First-principles data

Q: What does r2SCAN give for TaV2Ru (F-43m)?
A: The average Bader volume per Ta atom is 15.3 Å³, the average Bader volume per V atom is 11.4 Å³ and the average Bader volume per Ru atom is 20.2 Å³.